Q: What does r²SCAN+SOC give for Zn2Au2Ba3P4 (#164)?
A: The density of states within about 0.4 eV of the Fermi level is 0.156 states/eV per atom.

Task: estimate the HSE06 result for Cu incorporated on the Zn sublattice (site 4 of 4) in Zn4Hg2STe5 (#1) (1 out of 12).
Answer: substitution energy 1.6 eV

Q: What does LDA give for Y incorporated on the Sc sublattice in Ga8RhSc2 (#65) (1 out of 6) (remark: doubtful: it includes the strain energy of another functional's geometry)?
A: The substitution energy is -0.1 eV.

Q: What does PBEsol give for a (10-11) film of MgB2 (about 11 Å thick, with Al for the outermost Mg)?
A: The mean distance to the nearest neighbour is 1.936 Å, the height between the outermost atoms is 8.751 Å and the distance from a replaced site to the nearest atom of the rest of the film is 2.298 Å.

Q: What does PBEsol give for La incorporated on the Y sublattice in Pd5YCaSi2 (#123) (1 out of 4)?
A: The substitution energy is 0.3 eV.

Task: estimate the HSE06 result for the (100) surface plane of InAgTi (#12) (14.3 Å thin film).
Answer: work function 4.1 eV

Task: estimate the HSE06 result for Ni incorporated on the Au sublattice in AuLa2 (#62) (1 out of 8).
Answer: density of states within about 0.4 eV of the Fermi level 0.753 states/eV per atom

Q: What does PET-OMAD-S (machine-learned potential) give for the (110) surface of Ge5Si (C2/m) (7.6 Å film, hydrogen-capped)?
A: The surface energy relative to the bulk and H2 molecules is 0.361 J/m².

Q: What does HSE06 give for KFrCl2 (#166)?
A: The energy of formation is -2.0 eV/atom.

Q: What does PBEsol give for F incorporated on the N sublattice in MoNbN2 (#194) (dopant: F, 25%)?
A: The density of states within about 0.4 eV of the Fermi level is 0.386 states/eV per atom.

Q: What does HISS give for VTa12 (#166)?
A: The density of states within about 0.4 eV of the Fermi level is 0.572 states/eV per atom.

Q: What does r²SCAN give for the (10-10) surface of Sc6RuGe2 (P-62m) (6.2 Å film)?
A: The mean distance to the nearest neighbour is 2.709 Å, the distance between the film's outermost nuclei is 4.779 Å and the shortest distance between two atoms is 2.652 Å.

Q: What does PBEsol give for the (100) surface plane of NbGeAs (#129) (10.7 Å thin film)?
A: The surface energy is 1.7 J/m2.

Task: estimate the PET-OMat-S (machine-learned potential) result for a neutral Ba vacancy (next to 1 Ag and 2 Rh) in Ba8Rh3Ag (R-3m) (24-atom cell, from the pure elements).
Answer: defect formation energy 1.2 eV

Q: What does r²SCAN give for the (110) surface plane of Ag5Pt (#123) (6.0 Å thin film)?
A: The work function is 4.5 eV.

Task: estimate the HSE06 result for the (010) surface plane of SnIn2Pd2RhY3 (#38) (13.2 Å thin film) (remark: doubtful: it includes the strain energy of another functional's geometry).
Answer: surface energy 1.4 J/m2

Task: estimate the MACE-MPA-0 (machine-learned potential) result for the (010) surface plane of Bi3SbSe6 (#11) (4.1 Å thin film).
Answer: surface energy 0.2 J/m2

Q: What does HSE06 give for Ru6WTi5 (#71)?
A: The energy of formation is -0.8 eV/atom.

Task: estimate the HSE06 result for the (010) surface plane of TiScN (#62) (9.4 Å thin film).
Answer: density of states within about 0.2 eV of the Fermi level 0.510 states/eV per atom

Task: estimate the OFR2 result for gamma-Ni3Mo (remark: doubtful: it includes the strain energy of another functional's geometry).
Answer: energy of formation -0.1 eV/atom

Task: estimate the LDA result for the (11-20) surface plane of TlKO2 (#166) (8.6 Å thin film).
Answer: calculated smallest direct gap 1.466 eV

Q: What does HSE06 give for a neutral C vacancy in Si4CGe3 (P-4m2) (64-atom cell, from the pure elements) (remark: doubtful: it includes the strain energy of another functional's geometry)?
A: The defect formation energy is 0.4 eV.

Task: estimate the HSE06 result for the (010) surface plane of BiLaO2Se (#11) (4.1 Å thin film).
Answer: calculated band gap 3.4 eV

Q: What does HSE06 give for Pd incorporated on the Cu sublattice in BiCu4Ag (#216) (1 out of 16)?
A: The substitution energy is -0.6 eV.